Computed values

crystal  system  method  remark  negative-ion vertical detachment energy [eV]
gaseous ZrMe2  name: dimethylzirconium  B2GP-PLYP-D3(BJ)//ωB97X-D3(BJ)  not checked against measurements; spin-contaminated  0.63
gaseous PdCpF  name: (cyclopentadienyl)fluoropalladium  PBE0-D3(BJ)//ωB97X-D3(BJ)  not checked against measurements  2.46